Calculated properties

GeSc2SeTeS2 in Imm2 by PET-OMAD-S (machine-learned potential) (remark: doubtful: the cell and its end members may not have kept one structure) -> mixing enthalpy with respect to Imm2 GeSc2SeTe3 and Imm2 GeSc2SeS3 17.62 meV atom⁻¹